DFT results

parallel bilayer of Bi2Se3 on InSe with its upper layer shifted 1/6 of the cell's long diagonal from AbbA AbCaB stacking, sites lettered from the bottom, anions in capitals, strained to a common lattice, AbbA BcAbC is at 1/3 by r2SCAN+rVV10 (remark: not checked against measurements) => energy relative to AbbA BcAbC stacking 61.58 meV per unit cell, interlayer distance between facing atomic planes 3.458 Å, potential step ΔV (upper minus lower vacuum) -18.1 mV